[WC] LaCoSi3 (space group I4mm), (100) surface, 6.2 Å thick film: work function φ = 3.77 eV
[HSE] Mg2Cd3S4Te (space group R3m), neutral missing magnesium atom (next to 1 S and 3 Te), 40-atom simulation cell, with respect to the elemental phases (remark: doubtful): formation energy E_f = 4.08 eV